Simulation summary

GGA-PBEsol gives the band of the antisymmetric N-H stretch of weakly hydrogen-bonded NH2 bonded to Si (one mode per cell) at the reacting site before the step N-H* + SiCl4 → N-SiCl3* + HCl on (0001) face of beta-Si3N4 carrying 6.0 NH2 sites and 6.0 NH sites per nm² (1.5 nm² cell) (remark: not checked against measurements) an IIR per cell (E ⊥ surface) of 7.7 km/mol.
r2SCAN meta-GGA predicts that an unsupported (0001) film with a thickness of 1.11 nm, made of molybdenum phosphide (MoP) (P-6m2, #187) (7 atomic layers, both faces Mo-terminated, with 5.5 Cl atoms/nm² adsorbed in an ordered layer on the top face) has a relaxed interlayer distance between layers 1 and 2 from the top of 1.435 angstrom, a relaxed interlayer distance between layers 2 and 3 from the top of 1.662 angstrom and a relaxed interlayer distance between layers 3 and 4 from the top of 1.601 angstrom.
r2SCAN on r2SCAN+rVV10 geometries gives a surface Hf atom (bonded to 6 O, and to Br of the adsorbate; 1.8 Å below the adsorbate-free surface's top heavy atom) beside the adsorbed product of the step O-HfBr3* + H2O → O-HfBr2(OH)* + HBr (earlier: HfBr4 binds at O-H and loses Br as HBr) on HfO2(-111) (monoclinic, hydroxylated, 2.3 terminal OH nm⁻² + 2.3 bridging OH nm⁻²) (coverage 0.76 per nm²) (remark: the product may have lower forms) a net Bader charge of the hafnium atom in the ground state of 2.63 e and a q_Bader(Hf) with the core hole (hole charge included) of 2.75 e.
rev-vdW-DF2 gives the reaction Ir(Me-amd)(CO)2* → Ir(Me-amd)(CO)* + CO* on Ir(111) precovered with 11.2 Al per nm² (1.61 nm² cell, Me-amd: N,N'-dimethylacetamidinate) (remark: this method missed its lab check on clean surfaces' barriers; the surface itself rearranges; an adsorbed state may be short-lived; the barrier may be far too high, as the path may not begin at the reactant's lowest pose; the search may have missed a lower arrangement of the layer) a forward barrier Ea,fwd, referenced to the adsorbed reactant of 1.78 eV.
r2SCAN ΔSCF gives a Hf atom (bonded to 5 O at 1.94 to 2.25 Å and 1 H at 2.21 Å; bonded to the added H; 3.0 Å into the monoclinic HfO2(010) from the electrode's outer plane) at H on O's site (2.0 Å into the monoclinic HfO2(010) from the electrode's outer plane) in a stack of monoclinic HfO2(010) between TiN(001) electrodes with 3.7 more O per nm² (remark: atoms' shifts narrowly missed their lab check; one small model of the interface; a final state screened by an electron from the metal, up to 1 eV under the poorly screened one; the oxide's binding energies are probably too high) an EB^F(Hf 4f, solid) − EB^V(Hf 4f, HfF4 gas) of -8.52 eV.
DD-PBE0 on HSE06 geometries gives a substitutional Pt impurity at the Si site in 4H-silicon carbide (4H polytype, charge -1, spin 3/2, on the hexagonal site of Si, about C3v symmetry) a total net spin on carbon atoms of 1.53 electrons, a total net spin on platinum atoms of 1.02 electrons and a total net spin on silicon atoms of 0.45 electrons.
HSE06 hybrid DFT predicts that the Li-Mg pair (Li_i–Mg_Si) in α-quartz silica (P3_221, #154) (in its lowest form at each charge) (remark: not checked against measurements) has an Ω_rel for q = -1 with EF at the valence-band maximum of 25.2 Å³, a relaxation volume in charge state -1 with the Fermi level at the conduction band minimum of 8.3 Å³, a biaxial strain coefficient of the formation energy ((001) plane, tensile strain positive) in charge state -1, Fermi energy at the valence-band maximum of -122 meV/%, a dE_f/dε for uniaxial stress ∥ [100] (ε > 0 in tension, q = -1, EF = E_VBM, min. over orientations) of -84 meV/% and a strain coefficient of the formation energy (tension positive) for uniaxial loading along [100] with free lateral relaxation, most positive over orientations, charge -1, Fermi level at EV of -10 meV/%.
r2SCAN meta-GGA predicts that Ag on Zr's site in monoclinic ZrO2 (P21/c) (charge +1, atom: Ag with 6 O at 1.98 to 2.14 Å, part of the defect) (remark: metastable, as the same atoms form a lower defect; the ground state's spin is unsure) has a net Bader charge on Ag in the ground state of 1.47 e.
r2SCAN+rVV10//rev-vdW-DF2 predicts that CHNH adsorbed on Al-terminated Ni2Al3(10-11) (remark: the same calculation in rev-vdW-DF2 missed its lab check) has a reaction energy to form it from the gases CH4, NH3 and H2 of 0.19 eV.
RPBE on r2SCAN geometries predicts that one impact of a neutral 15 eV Ar atom on bare a-InGaZnO4 (incident along the normal, aimed at a point 0.1 Å from the highest In atom, on a line that passes 1.69 Å from O at the top and 0.10 Å from In 1.2 Å below the top, slab at 0 K) (remark: not checked against measurements; one trajectory, not a mean; a learned potential made the glass) has a ΔE from the pre-impact slab and free projectile to the relaxed slab and everything that left it, at rest of 1.74 eV.
r2SCAN molecular dynamics predicts that one impact of a neutral 50 eV Ar atom on clean (0001) surface of ruthenium (incident along the normal, on a line that passes 0.77 Å from Ru at the top and 1.30 Å from Ru 2.0 Å below the top, slab at 0 K) (remark: not checked against measurements; one trajectory, not a mean) has a number of the slab's bonds left broken between the atoms that remain, after relaxing of 9 and a number of new bonds in the slab between the atoms that remain, after relaxing of 4.
LAK on r2SCAN geometries gives an O atom (bonded to 1 In and 3 Zn; 2.56 Å from the defect) at an O vacancy with one H 2.3 Å away (charge -1; as H on metal; the missing O was bonded to 1 In and 3 Zn; the metals nearest to the vacant site are In at 1.5 Å, Zn at 1.7 Å, Zn at 1.9 Å, Zn at 2.4 Å and Zn at 3.4 Å) in amorphous indium zinc oxide with an atomic In:Zn ratio of 1:1 (remark: such values missed their lab check; a learned potential made the glass; it may ionize in a larger cell; metals trap two of the electrons, and in HSE06 such forms are almost never as stable as charge +1) a ¹⁷O QCC (C_Q) of -1.39 MHz.